Calculated properties

BEEF-vdW predicts that the (1 1 0) facet of GaCoRhNb [F-43m] (film 6.4 angstroms in thickness) (remark: doubtful: it includes the strain energy of another functional's geometry) has a surface energy of 1.8 J/m2.